{"compound": "amorphous SiO₂ with 4.1×10¹⁴ OH/cm²", "system": "reaction O-[C5H13O2Si]* + RuCp2 → O-Ru(C5H5)* + [C5H13O2Si]C5H5 (RuCp2 = bis(cyclopentadienyl)ruthenium) at a full inhibitor layer of trimethoxy(propyl)silane (bound by Si(nPr)(OMe)3 + H* → SiC5H13O2* + CH4O; 2.8 per nm²), less one molecule per cell,, slab cell with a surface area of 1.45 nm²", "method": "ωB97M-V//r²SCAN+rVV10", "remark": "not checked against measurements; one patch of a glass that a learned potential made; the separated products may be too high; the slab has a lower form", "overall reaction energy, separated reactants to separated products [eV]": 3.56}
{"compound": "layered hexagonal phase of GaN with a scandium cation fraction of 25%, constrained to stay flat", "system": "+2% biaxial strain relative to the wurtzite phase's (0001) plane, one Ga₃₆Sc₁₂N₄₈ SQS cell", "method": "r2SCAN", "remark": "not checked against measurements", "a-axis lattice parameter [Å]": 3.339, "c-axis lattice constant [Å]": 4.761}